Crystal; Case; Method; DOS near EF (about ±0.2 eV) [states/eV per atom]; Spin polarisation of the electronic states near the Fermi level [%]; Maximum spin magnetic moment on a single atom [μ_B]
FeSi2; (110) film, about 8 Å thick, with Cr for the outermost Fe; r2SCAN; 0.606; -5.29; 3.087